Computed values

Formula  Symmetry  Theory  Result
chalcopyrite ZnSnSb2  -  r2SCAN+rVV10  mean on-site force constant Φ_ii of Zn 92 N/m; mean on-site force constant Φ_ii of Sn 139 N/m; mean on-site force constant Φ_ii of Sb 134 N/m
Rb2PtF6  #164  r2SCAN meta-GGA  mean on-site force constant Φ_ii of Rb 36 N/m; mean on-site force constant Φ_ii of Pt 858 N/m; mean on-site force constant Φ_ii of F 143 N/m
kyanite (Al2SiO5)  P-1  r2SCAN meta-GGA  mean on-site force constant Φ_ii of Al 338 N/m; mean on-site force constant Φ_ii of Si 737 N/m; mean on-site force constant Φ_ii of O 341 N/m
ZnInPS  #160  r2SCAN meta-GGA  mean on-site force constant Φ_ii of Zn 82 N/m; mean on-site force constant Φ_ii of In 167 N/m; mean on-site force constant Φ_ii of P 196 N/m; mean on-site force constant Φ_ii of S 113 N/m
ScGaAl2S6  C2/c  r2SCAN meta-GGA  mean on-site force constant Φ_ii of Sc 136 N/m; mean on-site force constant Φ_ii of Ga 96 N/m; mean on-site force constant Φ_ii of Al 197 N/m; mean on-site force constant Φ_ii of S 141 N/m
BaIn2P2  P21/m  r2SCAN+rVV10  mean on-site force constant Φ_ii of Ba 61 N/m; mean on-site force constant Φ_ii of In 115 N/m; mean on-site force constant Φ_ii of P 114 N/m
CaGeO3  #15  r2SCAN meta-GGA  mean on-site force constant Φ_ii of Ca 143 N/m; mean on-site force constant Φ_ii of Ge 572 N/m; mean on-site force constant Φ_ii of O 247 N/m
MgZnSe2  P3m1  r2SCAN+rVV10  mean on-site force constant Φ_ii of Mg 110 N/m; mean on-site force constant Φ_ii of Zn 90 N/m; mean on-site force constant Φ_ii of Se 126 N/m
HgZn(SeCN)4  #82  r2SCAN meta-GGA  mean on-site force constant Φ_ii of Hg 68 N/m; mean on-site force constant Φ_ii of Zn 178 N/m; mean on-site force constant Φ_ii of C 738 N/m; mean on-site force constant Φ_ii of N 672 N/m; mean on-site force constant Φ_ii of Se 167 N/m
Ba2LaMoO6  P21/c  r2SCAN+U  mean on-site force constant Φ_ii of Ba 82 N/m; mean on-site force constant Φ_ii of La 214 N/m; mean on-site force constant Φ_ii of Mo 437 N/m; mean on-site force constant Φ_ii of O 138 N/m
SrLaCrO4  #107  r2SCAN+U  mean on-site force constant Φ_ii of Sr 130 N/m; mean on-site force constant Φ_ii of La 183 N/m; mean on-site force constant Φ_ii of Cr 393 N/m; mean on-site force constant Φ_ii of O 167 N/m
MgTe  #59  r2SCAN+rVV10  mean on-site force constant Φ_ii of Mg 78 N/m; mean on-site force constant Φ_ii of Te 90 N/m
Ca2CoZrO6  #14  r2SCAN+U  mean on-site force constant Φ_ii of Ca 114 N/m; mean on-site force constant Φ_ii of Co 487 N/m; mean on-site force constant Φ_ii of Zr 345 N/m; mean on-site force constant Φ_ii of O 187 N/m
Na4GeO4  #2  r2SCAN meta-GGA  mean on-site force constant Φ_ii of Na 65 N/m; mean on-site force constant Φ_ii of Ge 584 N/m; mean on-site force constant Φ_ii of O 202 N/m
Na6CoSe4  #186  r2SCAN meta-GGA  mean on-site force constant Φ_ii of Na 33 N/m; mean on-site force constant Φ_ii of Co 114 N/m; mean on-site force constant Φ_ii of Se 77 N/m
AlSiTe  #166  r2SCAN+rVV10  mean on-site force constant Φ_ii of Al 148 N/m; mean on-site force constant Φ_ii of Si 182 N/m; mean on-site force constant Φ_ii of Te 122 N/m
NaCuC2  P4/mmm  r2SCAN meta-GGA  mean on-site force constant Φ_ii of Na 34 N/m; mean on-site force constant Φ_ii of Cu 187 N/m; mean on-site force constant Φ_ii of C 563 N/m
CuGa5S8  #111  r2SCAN meta-GGA  mean on-site force constant Φ_ii of Cu 66 N/m; mean on-site force constant Φ_ii of Ga 179 N/m; mean on-site force constant Φ_ii of S 156 N/m
Sr6ZrO8  #225  r2SCAN meta-GGA  mean on-site force constant Φ_ii of Sr 126 N/m; mean on-site force constant Φ_ii of Zr 336 N/m; mean on-site force constant Φ_ii of O 121 N/m
BaAgPdF6  #1  r2SCAN meta-GGA  mean on-site force constant Φ_ii of Ag 30 N/m; mean on-site force constant Φ_ii of Ba 105 N/m; mean on-site force constant Φ_ii of Pd 479 N/m; mean on-site force constant Φ_ii of F 94 N/m
TmH2  #225  r2SCAN meta-GGA  mean on-site force constant Φ_ii of Tm 154 N/m; mean on-site force constant Φ_ii of H 69 N/m
Ba2Nb15O32  #148  r2SCAN meta-GGA  mean on-site force constant Φ_ii of Ba 49 N/m; mean on-site force constant Φ_ii of Nb 385 N/m; mean on-site force constant Φ_ii of O 191 N/m
K2Y4Cu4Se9  #12  r2SCAN meta-GGA  mean on-site force constant Φ_ii of K 30 N/m; mean on-site force constant Φ_ii of Y 115 N/m; mean on-site force constant Φ_ii of Cu 49 N/m; mean on-site force constant Φ_ii of Se 104 N/m
KGdMo2O8  #2  r2SCAN meta-GGA  mean on-site force constant Φ_ii of K 47 N/m; mean on-site force constant Φ_ii of Gd 181 N/m; mean on-site force constant Φ_ii of Mo 913 N/m; mean on-site force constant Φ_ii of O 251 N/m
CaCuSeF  #129  r2SCAN meta-GGA  mean on-site force constant Φ_ii of Ca 95 N/m; mean on-site force constant Φ_ii of Cu 39 N/m; mean on-site force constant Φ_ii of Se 106 N/m; mean on-site force constant Φ_ii of F 87 N/m
Mn2TiO6  #162  r2SCAN+U  mean on-site force constant Φ_ii of Mn 449 N/m; mean on-site force constant Φ_ii of Ti 231 N/m; mean on-site force constant Φ_ii of O 236 N/m
BaCu(SeO3)2  #15  r2SCAN meta-GGA  mean on-site force constant Φ_ii of Ba 83 N/m; mean on-site force constant Φ_ii of Cu 234 N/m; mean on-site force constant Φ_ii of Se 553 N/m; mean on-site force constant Φ_ii of O 225 N/m
orthorhombic NiGe  Pnma  r2SCAN meta-GGA  mean on-site force constant Φ_ii of Ni 138 N/m; mean on-site force constant Φ_ii of Ge 153 N/m
InGa3As4  #215  r2SCAN+rVV10  mean on-site force constant Φ_ii of In 157 N/m; mean on-site force constant Φ_ii of Ga 144 N/m; mean on-site force constant Φ_ii of As 174 N/m
Co2Si-type Ni2Ge  -  r2SCAN meta-GGA  mean on-site force constant Φ_ii of Ni 123 N/m; mean on-site force constant Φ_ii of Ge 178 N/m
L10 PdZn  #123  r2SCAN meta-GGA  mean on-site force constant Φ_ii of Pd 124 N/m; mean on-site force constant Φ_ii of Zn 105 N/m
Ti6Si2B  #189  r2SCAN meta-GGA  mean on-site force constant Φ_ii of Ti 185 N/m; mean on-site force constant Φ_ii of Si 170 N/m; mean on-site force constant Φ_ii of B 158 N/m